Computed values

gas-phase dissociation BH2(iPr)⁺ → BH2⁺ + iPr by ωB97M-V//ωB97X-D3(BJ) (remark: not checked against measurements) -> dissociation energy at 0 K 2.88 eV
gas-phase dissociation Ni(CO)3(PMe3)⁺ → Ni(CO)2(PMe3)⁺ + CO by ωB97M-V//ωB97X-D3(BJ) (remark: not checked against measurements; far from the other functionals; the double hybrid and the other functionals disagree) -> dissociation energy at 0 K 0.71 eV
InH⁺ formation from gaseous InH2⁺ by neutral loss of H by ωB97M-V//ωB97X-D3(BJ) (remark: not checked against measurements) -> dissociation energy at 0 K 2.82 eV
gas-phase dissociation SiH(NsBu2)⁺ → Si(NsBu2)⁺ + H by ωB97M-V//ωB97X-D3(BJ) (remark: not checked against measurements) -> dissociation energy at 0 K 1.26 eV